At the r2SCAN+rVV10//rev-vdW-DF2 level, the reaction Rh(acac)(cod)* → Rh(CH3C(O)CHC(CH2)O)(cod)* + H* on Rh(111) precovered with 11.4 Al per nm² (1.57 nm² cell, acac: acetylacetonate, cod: 1,5-cyclooctadiene) (remark: the same calculation in rev-vdW-DF2 missed its lab check on clean surfaces' barriers; the layer has a lower arrangement that the search missed; the surface itself rearranges; the search may have missed a lower arrangement of the layer; the slab's lower magnetic state isn't used; it binds differently on the clean surface) shows a change in transition-state energy from the clean surface, with both energies relative to the gas of -0.21 eV.
At the rev-vdW-DF2 level, the elementary step AlH(CH3)2* → AlH(CH3)* + CH3* on NiAl(110) (Al/Ni termination) precovered with 3.7 Cp per nm² (slab area 1.64 × 10⁻¹⁴ cm² per cell) (remark: this method missed its lab check on clean surfaces' barriers; the barrier may be far too high, as the path may not begin at the reactant's lowest pose; the clean surface's cell may differ in width) shows a change in transition-state energy from the clean surface, with both energies relative to the gas of 0.64 eV.
According to rev-vdW-DF2, the reaction MoOBr* → MoBr* + O* on Si-terminated Mo3Si(110) precovered with 8.9 O per nm² (1.35 nm² cell) (remark: this method missed its lab check on clean surfaces' barriers; the layer has a lower arrangement that the search missed; the layer rearranges into a higher form than its reference, and a lower one may exist) has a change in transition-state energy from the clean surface, with both energies relative to the gas of 0.18 eV.
According to rev-vdW-DF2, the reaction CH3CH(CH3)OH* → CH3CH(CH2)OH* + H* on Ir(111) precovered with 2.5 Me-amd per nm² (1.61 nm² cell, Me-amd: N,N'-dimethylacetamidinate) (remark: this method missed its lab check on clean surfaces' barriers; it binds differently on the clean surface; the clean surface's cell may differ in width) has a change in transition-state energy from the clean surface, with both energies relative to the gas of 0.46 eV.
According to optB88-vdW//rev-vdW-DF2, the reaction Co(CH2CHCH2)(CO)3* → Co(CH2CHCH2)(CO)2* + CO* on Si-terminated CoSi2(111) precovered with 5.4 CH3 per nm² (1.49 nm² cell) (remark: the same calculation in rev-vdW-DF2 missed its lab check on clean surfaces' barriers; the surface itself rearranges; only an estimate, as no saddle converged; it binds differently on the clean surface) has a change in transition-state energy from the clean surface, with both energies relative to the gas of -0.47 eV.
According to rev-vdW-DF2, H2O* → OH* + H* on Ru(10-15) precovered with 5.9 C2H5/nm² (slab area 1.35 × 10⁻¹⁴ cm² per cell) (remark: this method missed its lab check on clean surfaces' barriers; the layer has a lower arrangement that the search missed; the search may have missed a lower arrangement of the layer; it binds differently on the clean surface) has a change in transition-state energy from the clean surface, with both energies relative to the gas of 0.62 eV.
At the optB88-vdW//rev-vdW-DF2 level, dissociation of adsorbed AlI3 into AlI2* and I* on Al-terminated Al3Ti(110) bearing 8.6 CH3 per nm² (slab area 1.4 × 10⁻¹⁴ cm² per cell) (remark: the same calculation in rev-vdW-DF2 missed its lab check on clean surfaces' barriers; the layer has a lower arrangement that the search missed; the layer is metastable; only an estimate, as no saddle converged; it binds differently on the clean surface) shows a change in transition-state energy from the clean surface, with both energies relative to the gas of 4.56 eV.
At the rev-vdW-DF2 level, the NbSi2(10-12) surface reaction N(CH3)2* → CH3NCH2* + H* (Si-terminated slab, 13.7 at./nm² of preadsorbed Si) (slab area 1.53 × 10⁻¹⁴ cm² per cell) (remark: this method missed its lab check on clean surfaces' barriers; the layer has a lower arrangement that the search missed; the surface itself rearranges) shows a change in transition-state energy from the clean surface, with both energies relative to the gas of 0.16 eV.